{"compound": "monoclinic Sn2Ge2Se2STe", "space_group": "Pm", "method": "rev-vdW-DF2", "mean distance from Se to its 3 nearest neighbours [Å]": 2.686, "mean distance from S to its 3 nearest neighbours [Å]": 2.607}